First-principles data

Formula	Space group	System	Theory	Remark	Result
amorphous InGaZnO4 with a surface OH density of 6.9 nm⁻²	-	band of the bend of OH bonded to Ga and In (one mode per cell) at the reacting site before the step O-Si(SiCl3)Cl2* + H2O → O-Si(SiCl3)Cl(OH)* + HCl (earlier: Si2Cl6 binds at O-H and loses Cl as HCl; SiCl3 = trichlorosilyl), in-plane cell area of 1.2 nm²	rev-vdW-DF2	such values missed their lab check in r2SCAN+rVV10; one small patch, and a learned potential made the glass	ν̃_harm 959 cm^-1
α-quartz silicon(IV) oxide	P3221	substitutional Zr on the Si site neighboring a native O interstitial (Zr_{Si}–O_{i}), charge +1, spin 1/2, about C1 symmetry, nucleus: Si with 4 O at 1.59 to 1.71 Å, 2.52 Å from the atom with the most spin	DFT-HSE06	the isotropic part lacks core polarization	²⁹Si A-tensor principal component of least magnitude 4.78 MHz; ²⁹Si A-tensor principal component of second-largest magnitude 9.12 MHz; ²⁹Si principal hyperfine coupling constant of largest magnitude 9.38 MHz
ordered Hf0.5Zr0.5O2	Pc	substitutional C on the O site neighboring substitutional Sr on the Hf site (C_{O}–Sr_{Hf}), polar orthorhombic phase, Hf and Zr in alternate (001) planes, charge 0, on the O site with 2 Zr at 2.04 to 2.16 Å and 1 Hf at 2.13 Å, atom: C with 2 O at 1.50 to 1.51 Å and 2 Zr at 2.12 to 2.25 Å, part of the defect	PBEsol ΔSCF on r2SCAN geometries	such values missed their lab check	C 1s XPS chemical shift vs. C on the O site (q = -2) 4.76 eV
ordered Ga0.875Al0.125As	F-43m	substitutional P on the As site (P_{As}), ordered alloy, 16e site, 1 Al + 3 Ga neighbours at a mean 2.45 Å	r2SCAN with HSE06 band edges	-	stable dopant charge state q (the only one) 0.00 e